AlN (P63mc), wurtzite structure, in compression along [10-10], other stresses relaxed / r2SCAN (remark: not checked against measurements) / first-peak true compressive stress of the perfect crystal: 35.3 GPa / compressive ε_eng at σ_peak: 14 % / normalised ideal strength σid/E: 0.101
GaN:In (33.3 cat%), layered hexagonal structure with the layers fixed flat, clamped to the wurtzite phase's (0001) plane at +1% biaxial strain, one quasi-random Ga32In16N48 cell / r²SCAN+rVV10 (remark: not checked against measurements) / total energy difference with respect to the wurtzite-phase film: 471.3 meV per formula unit
gas-phase dissociative electron attachment e⁻ + Mg(tBu)Cl → MgCl⁻ + tBu / PBE0-D3(BJ)//ωB97X-D3(BJ) (remark: not checked against measurements) / thermochemical threshold at 0 K: 0.32 eV
gas-phase dissociative ionization e⁻ + AcOEt → CH3C(O)OCH2⁺ + CH3 + 2 e⁻, parent molecule: ethyl acetate / r²SCAN-D4//ωB97X-D3(BJ) / thermochemical threshold at 0 K: 10.77 eV
clean (111) facet of Pt, reaction Hacac → acac* + H* (by O-H scission; Hacac = acetylacetone (enol)), 1.07 nm² cell, gas at 10 Pa / transition-state theory on rev-vdW-DF2//r²SCAN+rVV10 (remark: this method missed its lab check on sticking probabilities; assumes that the H is carried off; its electronic state is in doubt) / log10 of the net rate per site in s⁻¹ at 150 °C, for this reaction in the absence of competing ones: 4.4 / log10 of the net rate per site in s⁻¹ at 250 °C, for this reaction in the absence of competing ones: 4.1 / log10 of the net rate per site in s⁻¹ at 350 °C, for this reaction in the absence of competing ones: 3.6 / log10 of the net rate per site in s⁻¹ at 450 °C, for this reaction in the absence of competing ones: 3.1
gaseous WBr, name: tungsten monobromide / ωB97X-D3(BJ) / tungsten–bromine distance: 2.418 Å
N2 as a molecular interstitial in an amorphous oxide with cation composition In:Ga = 3:1, charge 0, as an N2 molecule, with N bonded to In at 2.40 Å, and N bonded to no metal / r2SCAN (remark: a learned potential made the glass) / d(N–N): 1.092 Å / wavenumber of the highest harmonic normal mode of the defect in a frozen host: 2402 1/cm / mean q_Bader of that N: -0.04 e
fluorinated wurtzite ZnO(10-10), with 11.9 F per nm², Cl atom (bonded to 2 Zn of the surface) of reacted HfCl4 (split into Cl3Hf (on F, O and Zn) and Cl (on Zn)), coverage 0.75 per nm² / PBEsol ΔSCF on r²SCAN+rVV10 geometries (remark: its lab check passed, but had no case like this; the surface is metastable, as it has a lower form; other products may be lower) / Cl 2p3/2 binding energy (referenced to the vacuum level of the adsorbate-free surface, calibrated to one measured line): 205.45 eV
amorphous HfO2/amorphous In3GaZn2O8 heterostructure, In atom (bonded to 4 O at 2.04 to 2.12 Å; 6.2 Å into the amorphous In3GaZn2O8 from the interface) in a stack / r²SCAN ΔSCF on HSE06 geometries (remark: atoms' shifts narrowly missed their lab check; one small model of the interface) / EB − ⟨EB⟩ for In 3d (average taken inside the amorphous In3GaZn2O8): -0.13 eV
dissociation of adsorbed CH2 into CH* and H* on Si-terminated t-WSi2(112) (tetragonal) / rev-vdW-DF2 / TS C···H distance (bond cleavage): 1.62 Å / abs(ν_imag) at the TS, rigid slab: 859 1/cm / Q_ads^TS (Bader, net): -1.64 e / ZPE difference between transition state and initial state: -0.15 eV
a Si dangling bond (backed by two Si and one O) near the interface of HfO2/SiO2 on Si(001), 0.6 Å into the Si from interface 1, the upper (001) face of Si against SiO2, total charge 0, reaction: Si• + H2S → Si-SH + H / HSE06 (remark: one path at one site in one model; the released atom ends up bonded, not free; not checked against measurements) / initial-state energy, EIS, with the lone neutral dangling bond and H2S in the gas phase as the energy zero: 1.00 eV / EFS relative to neutral DB + H2S(g): -0.01 eV
reaction Mo(N(CH3)2)4* + O* → Mo(CH3NCH2)(N(CH3)2)3* + OH* on Mo(321) / rev-vdW-DF2 / TS C···H distance (bond cleavage): 1.49 Å / H-O separation at the saddle point for the nascent bond: 1.17 Å / abs(ν_imag) at the TS, rigid slab: 1168 1/cm / Q_ads^TS (Bader, net): -1.47 e / ZPE difference between transition state and initial state: -0.12 eV
aqueous [PtCl5(OH)]²⁻, octahedral, singlet / ωB97M-V/SMD//B3LYP-D4 with no outer waters / highest occupied MO energy: -9.498 eV / LUMO energy (may be a diffuse state): -0.885 eV / continuum solvation free energy ΔG_solv: -710.5 kJ mol⁻¹ / electric dipole moment μ (centre-of-mass origin): 1.89 D
reaction Co(tmeda)Cl2* → CoCl2* + tmeda* on Co/Si-terminated CoSi(100), tmeda: tetramethylethylenediamine / RPBE//rev-vdW-DF2 (remark: this method puts whole depositions too far uphill) / reaction energy at infinite separation of the adsorbed species: -0.18 eV
the reaction CH2OH* → HCHO* + H* on Al-terminated θ-CuAl2(001) / optB88-vdW//rev-vdW-DF2 (remark: not checked against measurements) / reaction energy at infinite separation of the adsorbed species: -1.18 eV
initially bare monoclinic HfO2(-111), then modified (O replaced by 2 F: 0.8 per nm²), recoil ejection of HfF from the surface, kick along the outward normal to the group HfF as a whole with ligands that it shared with its neighbours, which has 5 Hf-O, 1 Hf-F and 1 F-Hf bonds to the surface and whose Hf lies 1.23 Å below the highest atom, 1.31 nm² cell at 0 K, one trajectory after a recoil of 19.28 eV / r²SCAN molecular dynamics (remark: may be off, as the trajectory didn't conserve energy well) / HfF center-of-mass kinetic energy along the surface normal at 13.57 fs: 16.95 eV / HfF center-of-mass kinetic energy along the surface normal at 24.88 fs: 13.95 eV / HfF center-of-mass kinetic energy along the surface normal at 39.9 fs: 10.35 eV / HfF center-of-mass kinetic energy along the surface normal at 56.87 fs: 6.98 eV / HfF center-of-mass kinetic energy along the surface normal at 79.72 fs: 3.56 eV / HfF center-of-mass kinetic energy along the surface normal at 109.13 fs: 2.34 eV